Compound & Case & Method & Remark & Result \\
\hline
Ruddlesden–Popper (RP) compound Sr4Hf3O10 & film orientation: (001), biaxial strain: +2%, space group: P21/c, axes: ideal Ruddlesden-Popper cell with a ≤ b & PBEsol on r²SCAN+rVV10 geometries & not checked against measurements; the Ruddlesden-Popper cell can't hold tilts that may lower it & mean Born effective charge of Sr along a 2.45 e; mean Born effective charge of Sr along b 2.45 e; mean Born effective charge of Sr along c 2.56 e; mean Born effective charge of Hf along a 5.61 e; mean Born effective charge of Hf along b 5.61 e; mean Born effective charge of Hf along c 5.45 e \\
perovskite SrZrO3 with 2 Sc for Zr and 1 O vacancy in 8 formula units & lowest arrangement found, stress-free, space group Pm, pseudocubic axes a ≤ b ≤ c & PBEsol on r²SCAN+rVV10 geometries & not checked against measurements & mean Born effective charge of Sr along a 2.51 e; mean Born effective charge of Sr along b 2.44 e; mean Born effective charge of Sr along c 2.49 e; mean Born effective charge of Zr along a 5.92 e; mean Born effective charge of Zr along b 5.77 e; mean Born effective charge of Zr along c 5.74 e \\